Within r2SCAN, from the optical spectrum, cubic YAu$_{2}$Zn [No. 225] is found to have a plasma energy of the free electrons of 6.77 eV. TiBeP [P-62m] was studied in r2SCAN (remark: the magnetic order is undecided), where its largest atomic moment equals 0.15 μB, its magnetisation equals 0.08 T, its size of the spin polarisation at Fermi level equals 40 % and its lead of parallel spins over the best other order equals 1 meV per magnetic atom.